Simulation summary

Crystal, Theory, RPBE ΔE_ads(*N) [eV]
(001) alpha-VSr2O4 surface, RPBE, 3.15